Task: estimate the HSE06-D3(BJ)//r2SCAN+rVV10 result for the reaction Si-N-H* + Si2Cl6 → Si-N-Si(SiCl3)Cl2* + HCl (next cycle's ligand exchange; following N-H* + SiCl4 → N-SiCl3* + HCl and then N-SiCl3* + NH3 → N-SiCl2(NH2)* + HCl and then N-SiCl2(NH2)* + NH3 → N-SiCl(NH2)2* + HCl and then N-SiCl(NH2)2* + NH3 → N-Si(NH2)3* + HCl; the grafted Si is bonded to one NH of the surface; SiCl3 = trichlorosilyl) on (0001)-oriented beta-Si$_3$N$_4$ with surface concentrations of 6.0 NH$_2$/nm2 and 6.0 NH/nm2 (1.50 nm² supercell).
Answer: post-reaction slab LUMO (vs. vacuum, any volatile product removed) -1.41 eV

Task: estimate the HSE06-D3(BJ)//r2SCAN+rVV10 result for the reaction Ga(CH3)3(g) + H* → Ga(CH3)2* + CH4(g) (exchange with a surface group; the two bonds swap partners) at a surface Ge atom next to Ge on H:Si(001)-2×1 (2.36 nm² supercell) (remark: its k-points omit Γ, so the gap may be too wide).
Answer: post-reaction slab LUMO (vs. vacuum, any volatile product removed) -3.03 eV

Q: What does HSE06-D3(BJ)//r2SCAN+rVV10 give for the reaction O-SiH3* + MeOH → O-SiH2(OMe)* + H2 (co-reactant's ligand exchange; following O-H* + SiH3(NiPr2) → O-SiH3* + HNiPr2; the grafted Si is bonded to one O of the surface) on hydroxylated α-cristobalite SiO$_2$(101) (single silanols, 4.9 OH/nm²) (1.63 nm² supercell)?
A: The post-reaction slab LUMO (vs. vacuum, any volatile product removed) is -1.07 eV.

Q: What does HSE06-D3(BJ)//r2SCAN+rVV10 give for the reaction AsH2C(CH3)3(g) + CH3* → AsHC(CH3)3* + CH4(g) (exchange with a surface group; the molecule's H atom bonds to the surface group's C atom, and the rest of the molecule stays on the surface) at a surface Ga atom on otherwise clean GaP(110) (a neighbouring P bears H, 1.25 nm² cell) (remark: its k-points omit Γ, so the gap may be too wide)?
A: The post-reaction slab LUMO (vs. vacuum, any volatile product removed) is -3.49 eV.

Task: estimate the HSE06-D3(BJ)//r2SCAN+rVV10 result for the etch step (*Ge)GeH(OH)2 + H2O(g) → *GeH + GeH(OH)3(g) (H2O breaking the last Ge-Ge back bond) on slab of Ge(111) whose top-layer atoms are each capped with one H (1.25 nm² surface cell) (remark: its k-points omit Γ, so the gap may be too wide).
Answer: E$_{LUMO}$ of the reacted slab (E$_{vac}$ = 0, any gas product removed) -3.05 eV

Task: estimate the HSE06-D3(BJ)//r2SCAN+rVV10 result for the reaction Si-H* + B(OiPr)3 → Si-B(OiPr)2* + iPrOH (ligand exchange on a hydrogen-ended surface) on Si(100)-(2×1), with one H on each dimer atom (1.18 nm² cell) (remark: its k-points omit Γ, so the gap may be too wide).
Answer: post-reaction slab LUMO (vs. vacuum, any volatile product removed) -2.82 eV

Q: What does HSE06-D3(BJ)//r2SCAN+rVV10 give for the reaction O-H* + (O)2Ta(NMe2)3* → (O)3Ta(NMe2)2* + HNMe2 (later ligand exchange; following O-H* + Ta(NMe2)5 → O-Ta(NMe2)4* + HNMe2 and then O-H* + O-Ta(NMe2)4* → (O)2Ta(NMe2)3* + HNMe2; the grafted Ta is bonded to two O and one OH of the surface) on hydroxylated α-Al2O3(0001), with 15.3 bridging OH per nm² (1.37 nm² cell)?
A: The post-reaction slab LUMO (vs. vacuum, any volatile product removed) is -1.02 eV.

Task: estimate the HSE06-D3(BJ)//r2SCAN+rVV10 result for the etch step (*C)3Si• + SF6(g) → (*C)3SiF + SF5(g) (the dangling bond taking F from SF6) on (0001) face of 4H-SiC with one hydrogen atom bonded to every surface silicon atom (0.98 nm² surface cell) (remark: on the hexagonally stacked one of this polytype's two terraces).
Answer: E$_{LUMO}$ of the reacted slab (E$_{vac}$ = 0, any gas product removed) -3.29 eV